Crystal	Symmetry	Case	Functional	Remark	Result	observed
InGaAlSb3	Cm	-	DFT (PBEsol)	-	crystal density 5.197 g/cm3; average nearest-neighbor distance 2.680 angstrom; a-axis lattice constant 14.68 angstrom; b-axis lattice constant 4.431 angstrom; lattice constant c 6.263 angstrom; β angle of the conventional unit cell 115.2 deg	-
SrCa2MgGe2	Pmn21	-	DFT (PBE)	-	crystal density 3.190 g/cm3; average nearest-neighbor distance 2.902 angstrom; a-axis lattice constant 4.770 angstrom; b-axis lattice constant 7.781 angstrom; lattice constant c 9.461 angstrom; average distance from the Ge site to the atoms in its nearest-neighbour shell 3.139 angstrom	-
ScCd2	Fd-3m	-	r2SCAN meta-GGA	-	crystal density 6.843 g/cm3; average nearest-neighbor distance 3.014 angstrom; a-axis lattice constant 8.061 angstrom; average Cd-site bond length (6 nearest neighbors) 2.850 angstrom	-
MoRuN2	Pnnm	-	DFT (PBE)	doubtful: the cells may differ in a second way, such as a distortion that only some of them made, so their differences needn't come from the stated change	crystal density 9.391 g/cm3; average nearest-neighbor distance 2.156 angstrom	-
ZrSSe	P3m1	-	PBE+D3(BJ)	-	crystal density 4.773 g/cm3; average nearest-neighbor distance 2.622 angstrom; a-axis lattice constant 3.692 angstrom; lattice constant c 11.92 angstrom; average Zr-site bond length (6 nearest neighbors) 2.622 angstrom	-
cubic spinel CdIn2O4	-	under biaxial strain of +0.75% in the (110) plane	DFT (PBE)	-	crystal density 6.642 g/cm3; average nearest-neighbor distance 2.215 angstrom; minimum first-shell distance around In 2.210 angstrom; distance from indium to the furthest atom in its first coordination sphere 2.220 angstrom	unstrained CdIn2O4 (spinel, Fd-3m): density 6.92 g/cm³ (powder)
TiMoGe	P-62m	-	DFT (PBEsol)	-	crystal density 7.786 g/cm3; average nearest-neighbor distance 2.577 angstrom; a-axis lattice constant 6.988 angstrom; lattice constant c 3.275 angstrom; average Mo-site bond length (12 nearest neighbors) 2.838 angstrom	-
Be2Ge	Fm-3m	-	r2SCAN meta-GGA	-	crystal density 3.917 g/cm3; average nearest-neighbor distance 2.320 angstrom; a-axis lattice constant 5.357 angstrom; average Ge-site bond length (8 nearest neighbors) 2.320 angstrom	-